Simulation summary

[r2SCAN meta-GGA] gallium zinc oxide (amorphous, 5 Ga per 1 Zn), Ga atom (bonded to 4 O; 3.61 Å from the defect) at interstitial H (charge +1; as a hydroxyl; nearest metals Ga at 2.4 Å, Zn at 2.6 Å, Ga at 2.6 Å, Zn at 3.1 Å and Ga at 3.1 Å) (remark: such values missed their lab check; a learned potential made the glass; includes a lasting rearrangement of the glass): ⁷¹Ga C_Q = 12.9 MHz, η (EFG) = 0.16
[r2SCAN meta-GGA] amorphous In-Ga oxide (In:Ga = 1:5), Ga atom (bonded to 5 O; 3.82 Å from the defect) at an O vacancy (charge 0; the missing O was bonded to 3 Ga; nearest metals Ga at 1.5 Å, Ga at 1.7 Å, Ga at 1.9 Å, Ga at 3.6 Å and Ga at 3.6 Å) (remark: such values missed their lab check; a learned potential made the glass): ⁷¹Ga C_Q = -19.0 MHz, η (EFG) = 0.27